Computed values

| crystal | space group | system | functional | remark | result |
|---|---|---|---|---|---|
| rhombohedral Y$_{8}$CTe$_{3}$S$_{3}$ | R$\bar{3}$m, #166 | neutral H$_{i}$ center, 30 atoms/cell | PBEsol | - | DOS near E$_{F}$ (about ±0.4 eV) 0.398 states/eV per atom |
| orthorhombic Hf$_{3}$Ir$_{3}$Co$_{3}$Al$_{2}$In | Imm2, #44 | - | r2SCAN+rVV10 | doubtful: it includes the strain energy of another functional's geometry | enthalpy of mixing ΔH$_{mix}$ from the F$\bar{4}$3m end members HfIrCoAl and HfIrCoIn 3.141 meV per atom |
| chalcopyrite silver aluminum sulfide | I$\bar{4}$2d, #122 | Re$_{Ag}$ center, 1-in-8 replacement | r2SCAN | doubtful: differences from other cells or methods may come from unequal k-meshes, smearings or other settings | maximum local spin moment 1.075 μ_B |
| (11$\bar{2}$0)-oriented delafossite ScAgO$_{2}$ surface | - | slab thickness = 4.8 Å | HSE06 | - | theoretical direct gap E$_{g}$,dir 3.683 eV |
| tetragonal ordered ScIn$_{0.8}$Ga$_{0.2}$ | P4/mmm, #123 | - | PBEsol | - | elastic stiffness c33 105.1 GPa; elastic stiffness c44 61.75 GPa; Poisson's ratio (Hill) 0.265; longitudinal sound velocity v$_{l}$ (polycrystalline) 4.698 km s⁻¹; transverse sound velocity v$_{t}$ of the polycrystalline aggregate 2.658 km s⁻¹; Debye temperature from elastic constants 319.6 K |
| Ca3ZrPd4 | P4/mmm | (110) surface, 12.0 Å film | HSE06 | doubtful | DOS near E$_{F}$ (about ±0.2 eV) 0.439 states/eV per atom |
| (11$\bar{2}$0)-oriented hexagonal V$_{4}$AuCuC$_{2}$ surface | P$\bar{6}$m2, #187 | slab thickness = 5.8 Å | PET-OMAD-S (machine-learned potential) | - | specific surface energy 2.72 J m-2 |
| hexagonal In$_{4}$PN$_{3}$ | P6$_{3}$mc, #186 | - | TASK | - | theoretical bandgap 0.42 eV |
| monoclinic Mn$_{2}$TiS$_{4}$ | C2/m, #12 | - | optB86b-vdW | doubtful: it includes the strain energy of another functional's geometry | E$_{form}$ -1.02 eV per atom |
| tetradymite-type Sb$_{2}$SeTe$_{2}$ | - | Mo$_{Sb}$ center, 1-in-14 replacement | r2SCAN+rVV10 | - | length of lattice vector a 4.190 Å; c lattice constant 30.28 Å; doped-site bond distance d$_{avg}$, averaged over the 6 nearest neighbours 2.751 Å; change in average atomic volume -0.893 % |
| monoclinic B$_{6}$P$_{3}$AsSb$_{2}$ | Cm, #8 | Sn$_{Sb}$ center (site 2 of 2), 1-in-12 replacement | PBEsol | - | theoretical largest energy gap near the Fermi level 0.315 eV; theoretical electronic gap between occupied and empty levels 0.000 eV |
| Rh4Co | R-3m | (10-11) surface, 9.2 Å film | PBEsol | - | magnetization M 0.43 μB per atom |
| monoclinic Mn$_{2}$AlCoC$_{4}$ | C2, #5 | - | r2SCAN | - | DOS near E$_{F}$ (about ±0.4 eV) 0.499 states/eV per atom; degree of spin polarisation around E$_{F}$ -10.52 %; maximum local spin moment 2.101 μ_B |
| monoclinic CrTe$_{2}$I | C2/m, #12 | neutral I$_{Te}$ center (next to 1 Cr and 2 Te), 24 atoms/cell | HSE06+D3(BJ) | doubtful: the moment doesn't fit the electron count, so bands are partly filled on this k-mesh | theoretical largest energy gap near the Fermi level 0.361 eV; theoretical electronic gap between occupied and empty levels 0.000 eV; total magnetization of the cell 16 μ_B; maximum local spin moment 3.388 μ_B |
| KLuO2 | P63/mmc | (11-20) surface, 8.4 Å film | r2SCAN+D3(BJ)-ATM | - | theoretical direct gap E$_{g}$,dir 2.276 eV |
| rhombohedral YZr$_{2}$Ni$_{9}$ | R$\bar{3}$m, #166 | - | r2SCAN | - | bulk modulus B$_{0}$ 177 GPa |
| monoclinic YRhBi$_{2}$ | C2/m, #12 | Au$_{Rh}$ center, 1-in-8 replacement | r2SCAN | doubtful: the cells may differ in a second way, such as a distortion that only some of them made, so their differences needn't come from the stated change | substitution energy 0.27 eV |
| tetragonal YC2 | I4/mmm | Ge substituting for C, 1 in 16 | r2SCAN | - | substitution energy 2.25 eV |
| BaCaF2 | R-3m | (10-10) surface, 3.8 Å film | PBEsol | - | theoretical bandgap 0.00 eV |
| Sr5Pd2Sn | Fmmm | neutral Sr vacancy (3-fold site), 32-atom cell | LDA | - | DOS near E$_{F}$ (about ±0.4 eV) 0.519 states/eV per atom |
| trigonal Ga$_{3}$Se$_{2}$S | P3m1, #156 | Bi$_{S}$ center (site 2 of 2), 1-in-6 replacement | rVV10 | - | substitution energy 2.28 eV |
| (110)-oriented tetragonal Ti$_{4}$WRu$_{3}$ surface | P4/mmm, #123 | slab thickness = 8.6 Å | HSE06 | doubtful: it includes the strain energy of another functional's geometry | specific surface energy 3.04 J m-2 |
| Zr4C2O | C2/m | - | r2SCAN | - | length of lattice vector a 12.26 Å; b 3.279 Å; c lattice constant 5.683 Å; density 6.609 g cm⁻³; average nearest-neighbor distance ⟨d$_{NN}$⟩ 2.278 Å; conventional unit cell angle β 117.1 deg |
| (110)-oriented cubic ZrIr$_{2}$Zn surface | Fm$\bar{3}$m, #225 | slab thickness = 6.6 Å | r2SCAN | doubtful | DOS near E$_{F}$ (about ±0.2 eV) 0.591 states/eV per atom |
| (010)-oriented orthorhombic InGa$_{2}$P$_{2}$Sb surface | Imm2, #44 | slab thickness = 8.2 Å | HSEsol | - | theoretical direct gap E$_{g}$,dir 0.952 eV |
| monoclinic Ga$_{20}$SnP$_{15}$Sb$_{6}$ | Cm, #8 | - | r2SCAN | - | length of lattice vector a 6.974 Å; b 12.06 Å; c lattice constant 23.03 Å |
| half-Heusler ZrNiBi | - | - | SCAN+rVV10 | - | DOS near E$_{F}$ (about ±0.2 eV) 0.606 states/eV per atom; Fermi velocity averaged over the Fermi surface 4.767 10⁵ m/s |
| rhombohedral Nb$_{2}$W$_{2}$O$_{11}$ | R$\bar{3}$m, #166 | 2D sheet, 2-layer slab | r2SCAN+rVV10 | - | valence band maximum below the vacuum level 9.32 eV |
| (11$\bar{2}$0)-oriented rhombohedral HgZn$_{4}$Se$_{2}$Te$_{3}$ surface | R3m, #160 | slab thickness = 6.3 Å | EV93 | - | conduction band minimum below the vacuum level 3.28 eV |
| hexagonal HfNb$_{2}$WN$_{4}$ | P$\bar{6}$m2, #187 | - | HSEsol | - | DOS near E$_{F}$ (about ±0.2 eV) 0.301 states/eV per atom |
| tetragonal actinium oxybromide | P4/nmm, #129 | Se$_{Br}$ center, with 12.5% selenium | DD-r2SCANH | - | theoretical largest energy gap near the Fermi level 3.296 eV; theoretical electronic gap between occupied and empty levels 2.422 eV; total magnetization of the cell 1 μ_B; maximum local spin moment 0.703 μ_B |
| triclinic Pb$_{2}$CdSn$_{3}$S$_{6}$ | P$\bar{1}$, #2 | Zn$_{Cd}$ center, 1-in-4 replacement | HSE06 | doubtful | theoretical largest energy gap near the Fermi level 0.903 eV; theoretical electronic gap between occupied and empty levels 0.903 eV |